First-principles data

1. monoclinic TiV4W(110) (C2/m, no. 12): r²SCAN surface energy 2.47 J/m2
2. monoclinic Cu2HgGeTe2Se2 (C2, no. 5): r2SCAN+rVV10 elongation of the equilibrium shape 1, flatness of the equilibrium shape 1.09, share of the equilibrium shape on its main form of face 17 %, mean surface energy of the equilibrium shape 0.487 J/m², formation energy of a 5 nm particle -0.099 eV per atom, sphericity of the equilibrium shape 0.96